r2SCAN+rVV10 predicts that chalcopyrite LiGaTe₂ (I4̄2d) (species: H2O O2) has a negative of the reaction energy for H₂O uptake of 0.73 eV per molecule, a H₂O mass uptake (step 1) of 8.7 %, a negative of the reaction energy for O₂ uptake of 6.14 eV per molecule and an O₂ mass uptake (step 1) of 9.6 %.